PBEsol run on Ba2CrO3F in P4/nmm, no. 129, (1 0 0) surface plane, 9.8-Å-thick slab finished: VBM depth below vacuum = 1.6 eV
PBEsol run on Ag3AsS4 in I-42m, no. 121, (1 0 0) surface plane, 14.1-Å-thick slab finished: VBM depth below vacuum = 5.9 eV
HSE06 run on Ag2TeS3 in Cc, (010) surface, 11.4 Å film finished: VBM depth below vacuum = 5.8 eV
HSE06 run on Zn3Se2Te in Cc, no. 9, (0 1 0) surface plane, 12.3-Å-thick slab finished: VBM depth below vacuum = 6.1 eV
HSEsol run on ZnGeO3 in Pnma, no. 62, (0 0 1) surface plane, 5.0-Å-thick slab finished: VBM depth below vacuum = 7.6 eV
r2SCAN+rVV10+SOC run on CuGePS in R3m, (11-20) surface, 3.7 Å film finished: VBM depth below vacuum = 5.5 eV
r2SCAN run on NiTeO4 in Imma, no. 74, (1 1 0) surface plane, 4.3-Å-thick slab (remark: not the ground state) finished: VBM depth below vacuum = 6.2 eV
HSE06 run on LiGaSi in F-43m, (110) surface, 22.6 Å film finished: VBM depth below vacuum = 4.2 eV
PBEsol run on Sr2OTe in Cmcm, no. 63, (1 1 0) surface plane, 12.2-Å-thick slab finished: VBM depth below vacuum = 4.4 eV
r2SCAN run on GaSF in Pnnm, sheet, 2 layers finished: VBM depth below vacuum = 8.9 eV
HSE06 run on Ba2N2At in C2/c, (010) surface, 8.8 Å film (remark: doubtful: this k-mesh is coarse for a metal) finished: VBM depth below vacuum = 2.6 eV
r2SCAN+rVV10 run on Pb2CdO2I2 in C2/m, no. 12, 2D sheet, 2-layer-thick film finished: VBM depth below vacuum = 5.8 eV